compound  symmetry  case  method  computed band gap [eV]
CoFeBi2O8  Cmmm  pressure: 3 GPa  HSE06  0.0
VMo3S7Se  Cm  -2% axial strain in the [001] direction  HSE06+D3(BJ)  0.0
MgCrF5  C2/c  spins up-up-down-down  r²SCAN  2.8
AgAuGa2Se4  I-4  +1.5% uniaxial strain along [100]  HSE06  0.8
LiLaAu2Zn2  C2/m  -  HISS  0.0
Mg5Se4Te  I4/mmm  -  HSE06  2.1
Pt5SSe4Te5  P3m1  -  HSE06+D3(BJ)  0.0
PbHgS2  P3m1  -  HSE06  1.4